DFT results

## Ca1 In1 N2 Ni6 (space group Fm-3m)
r²SCAN results
bulk elastic modulus: 180 GPa

## In2 O6 W1 (space group P321)
r²SCAN results
bulk elastic modulus: 168 GPa